compound, system, method, remark, result
clean (0001) facet of Ru, "tetrakis(dimethylamido)hafnium adsorbed on a full inhibitor layer of trimethylamine (bound by NMe3 → C3H8N* + ½ H2; 3.2 per nm²), 1.57 nm² periodic slab model", transition-state theory on r²SCAN+rVV10, not checked against measurements; with estimated vibrations, Arrhenius activation energy of molecular desorption at 250 °C 0.71 eV; base-10 logarithm of the Arrhenius A factor for non-dissociative desorption in s⁻¹ at 250 °C 19.1; log10(k_des/s⁻¹) for molecular desorption at 150 °C 10.7; log10(k_des/s⁻¹) for molecular desorption at 250 °C 12.3
"the aqueous conversion of [Zn(C2H3N)(H2O)5]²⁺ (octahedral, singlet, ligand bound by 1 N) to [Zn(C2H3N)(H2O)4]²⁺ (trigonal bipyramidal, singlet, ligand bound by 1 N)", "balanced by liquid water; ligand, in any protonation state: acetonitrile", PBE0-D3(BJ)/SMD//B3LYP-D4 with no outer waters, not checked against measurements, standard Gibbs energy difference (products − reactants) at 25 °C 11.0 kJ/mol
Al at the coherent twin boundary of a Σ3 (111)[1-10] symmetric tilt bicrystal of fcc Rh, 1.33 solutes per nm² of boundary, RPBE, the same calculation in r2SCAN missed its lab check, "strongest-binding-site segregation energy, relative to the most stable site in bulk Rh (negative if bound) -0.07 eV"
transition state of the gas-phase reaction Hf(N(CH3)2)3Cp + cyclo[OSiH2OSiH2] → Hf(OSiH2OSiH2N(CH3)2)(N(CH3)2)2Cp, "singlet path, step 2 of 2; second reactant: a molecular model of a siloxane ring of two Si; surface modeled: silica", ωB97X-D3(BJ), -, Si–N distance (bond formed in the reaction) 1.87 angstrom; bond order (Mayer) of the Si–N bond formed on going from reactants to products 0.77
amorphous InGaZnO4 with a surface OH density of 6.9 nm⁻², "surface Zn atom (bonded to 4 O; 2.5 Å below the adsorbate-free surface's top heavy atom) beside the adsorbed product of the step O-AlMe2* + H2O → O-AlMe(OH)* + CH4 (earlier: AlMe3 monomer binds at O-H and loses Me as CH4), θ = 0.86 nm⁻²", r²SCAN on r²SCAN+rVV10 geometries, "one small patch, and a learned potential made the glass; the surface is metastable, as it has a lower form; the product may have lower forms", "atoms-in-molecules (AIM) charge on Zn in the ground state 1.31 e; Bader charge on core-ionised Zn, counting the hole's positive charge 1.91 e"
cation-codoped polar orthorhombic Hf0.5Zr0.5O2 containing Ga (3.12% of cation sites) and Ta (3.12% of cation sites), "stress-free, one SQS (Hf15Zr15GaTaO64), homogeneous switching, polar layers become spacers and spacers become polar", LDA, not checked against measurements, "energy of the polarization-reversed state with respect to the starting state, for a fixed dopant arrangement -1.0 meV per formula unit; ferroelectric polarization P_s along c, half of the total reversal 2P_s 55.0 μC cm⁻²"
amorphous MoO3 with 4.1 OH per nm² (a model of molybdenum's native oxide), "reaction [C2H5O]* + MoCl5 → Cl* + [C2H5O]MoCl4 at a full inhibitor layer of ethanol (bound by EtOH + OH* → C2H5O* + H2O; 3.4 per nm²), 1.46 nm² cell, gas at 10 Pa", transition-state theory on HSE06-D3(BJ)//r²SCAN+rVV10, not checked against measurements; in the adsorbed product the ligand only bridges to the surface; one patch of a glass that a learned potential made; with estimated vibrations, common logarithm of k_des in s⁻¹ for the volatile product at 400 °C 12.9
electron-induced heterolytic dissociation GaCl2(NH3) → GaCl2⁻ + NH3⁺ in the gas phase, -, r²SCAN-D4//ωB97X-D3(BJ), not checked against measurements, thermodynamic energy threshold E_thr at 0 K 7.96 eV
gas-phase reaction LaEt3 + NH3 → LaEt2(NH2) + C2H6, -, PBE0-D3(BJ), not checked against measurements, reaction enthalpy at 298 K -105.8 kJ/mol; ΔS of reaction at T = 298 K and p = 1 bar 16 J/(mol K)
amorphous phase of In-Ga-Zn-O with 5:1:3 cation stoichiometry, "O atom (bonded to 4 In; 3.73 Å from the defect) at an O vacancy holding one H (charge +1; as H on metal; the missing O was bonded to 1 Ga and 2 Zn; nearest metals Ga at 1.9 Å, Zn at 2.0 Å, Zn at 2.3 Å, In at 3.0 Å and Ga at 3.4 Å)", r²SCAN, such values missed their lab check; a learned potential made the glass, oxygen-17 quadrupolar coupling C_Q -1.55 MHz; EFG tensor asymmetry 0.88
amorphous indium gallium oxide with an atomic In:Ga ratio of 2:1, "In atom (neighbours O at 2.07, 2.10, 2.12, 2.26 and 2.36 Å; H at 1.87 Å; nearest metal Ga at 3.04 Å; 1.87 Å from the defect) at interstitial H (charge -1; as H on metal; nearest metals In at 1.9 Å, In at 2.0 Å, In at 2.4 Å, Ga at 2.7 Å and Ga at 3.2 Å)", LAK on r²SCAN geometries, "such values missed their lab check, which had only other elements; a learned potential made the glass; usually not the lowest form at this charge", ¹¹⁵In quadrupole coupling C_Q (eQV_zz/h) 119 MHz; EFG tensor asymmetry 0.65
reaction HfHF(g) + e⁻ → HfH(g) + F⁻(g), -, CCSD(T)//ωB97X-D3(BJ), not checked against measurements, thermodynamic energy threshold E_thr at 0 K 3.43 eV
"fluorinated (111) surface of cubic bixbyite In2O3, 3.4 F atoms/nm²", "reaction In(acac)* + 2 F* → In vacancy + InF2(acac)(g) at a top In atom (originally bonded to 3 O and 3 F), in-plane supercell area: 1.78 nm2", rev-vdW-DF2//r²SCAN+rVV10, not checked against measurements; a state may be metastable, desorption energy of the volatile etch product 4.91 eV
OH-terminated amorphous TiO2 (4.1 OH nm⁻²), "reaction MoCl5 → MoCl4* + Cl* at a full inhibitor layer of bis(dimethylamino)dimethylsilane (bound by SiMe2(NMe2)2 + H* → SiC4H12N* + C2H7N; 2.0 per nm²), 1.46 nm² periodic slab model", r²SCAN+rVV10, one patch of a glass that a learned potential made, length of the reacting Mo–O bond in the transition-state structure 2.15 angstrom; length of the reacting Cl–Ti bond in the transition-state structure 2.60 angstrom; length of the reacting Mo–Cl bond in the transition-state structure 2.40 angstrom; length of the reacting O–Ti bond in the transition-state structure 2.87 angstrom
gas-phase dissociative electron attachment e⁻ + APTES → CH3CH2OSi(OCH2CH3)CH2CH2CH2NH2 + OEt⁻, parent molecule: (3-aminopropyl)triethoxysilane, r²SCAN-D4//ωB97X-D3(BJ), not checked against measurements, thermodynamic energy threshold E_thr at 0 K 3.25 eV
the aqueous cleavage of the Si-N bond of SiF2-NH in the ring SiF2NH(SiH2NH)2 (a cluster model of silicon nitride) by acid hydrolysis with H3O⁺, "3 further explicit waters, etchant at 1 mol/L, associative path", ωB97M-V/C-PCM//B3LYP-D4, this method missed its lab check, "ΔG of the reactant complex vs. separated reactants (25 °C) 44.0 kJ/mol; G(TS1) − G(separated reactants) for Si–O formation at 25 °C 51.0 kJ/mol; Gibbs free energy of the first intermediate (adduct) relative to the separated reactants at 25 °C 44.2 kJ/mol; ΔG(IM2) relative to isolated reactants (adduct, T = 25 °C) 52.4 kJ/mol; relative free energy of TS3 (2 H transfers, 25 °C, isolated reactants = 0) 61.2 kJ/mol; Int3 adduct free energy vs. free reactants (25 °C) 28.2 kJ/mol"
non-crystalline Al5Mo, from a melt-quench simulation, PBEsol, a learned potential made the glass, density of states at the Fermi level 0.40 states/(eV atom); energy above the R-3c crystal 0.193 eV/atom
rhombohedral GeTe, "point defect Si_Ge, atoms exchanged with reservoirs of the pure elements", r²SCAN+rVV10 with HSE06 band edges, not checked against measurements, energy of defect formation with the Fermi level at the gap centre 0.57 eV; equilibrium charge state for a mid-gap Fermi level 0.00 e
N vacancy close to the GaN(1-100)/SiO2 interface, "d = 1.8 Å from interface 2 into GaN, NN: 4 Ga", HISS, one site in one model; a metastable level in HSE06; the same calculation in HSE06 missed its lab check, 0/-1 CTL relative to the GaN VBM 3.63 eV
"Be and Ti co-doped wurtzite GaN (8.33% and 8.33% of cation sites, respectively)", "σ = 0, monodomain, single SQS configuration, Ga40Be4Ti4N48", LDA, the same calculation in r2SCAN+rVV10 missed its lab check, "d33 3.1 pm/V; d31 -1.5 pm/V; d15 -2.7 pm/V; thin-film piezoelectric coefficient d33,f along c, substrate-clamped 2.24 pm/V"
reactant complex of the gas-phase reaction Ru(chd)(CO)2 + Si(OOH)(OSiH3)3 → RuH(OOSi(OSiH3)3)(chd)(CO)2, "singlet; second reactant: a molecular model of a hydroperoxide; surface modeled: silica; chd: 1,3-cyclohexadiene", PW6B95-D3(BJ)//ωB97X-D3(BJ), not checked against measurements, enthalpy change from the free reactants at 298 K -117.1 kJ/mol
sinoite (Si2N2O), "C_N–v_O pair, charge 0, spin 1/2, about C1 symmetry, nucleus: Si with 3 N at 1.74 to 1.76 Å, 3.9 Å from the atom with the most spin", DD-PBE0 on HSE06 geometries, -, net spin within the atom's Voronoi cell 0.020 electrons
B(OEt)3 adsorbed on α-cristobalite SiO2(101) with 4.9 single silanols per nm², 0.61 intact molecules per nm², rev-vdW-DF2//r²SCAN+rVV10, the same calculation in r2SCAN+rVV10 missed its lab check, adsorption energy E_ads (negative = exothermic) -0.93 eV
•Si≡O3 defect near the interface of SiO2 on Si-strained Si0.75Ge0.25(001), "3.6 Å into the amorphous SiO2 from interface 2, total charge 0, reaction: Si-H + H2O → Si-OH + H2", r²SCAN, one path at one site in one model; the products have a lower arrangement; only H's modes are counted; not checked against measurements, "zero-point energy of the transition state minus that of the reactant state, with hydrogen -0.149 eV; zero-point energy contribution to the forward reaction barrier for deuterium -0.105 eV; ZPE correction to the reverse activation energy (H) 0.018 eV; ZPE correction to the reverse activation energy (D) 0.013 eV; ΔZPE of reaction for H -0.167 eV; ΔZPE of reaction for D -0.118 eV"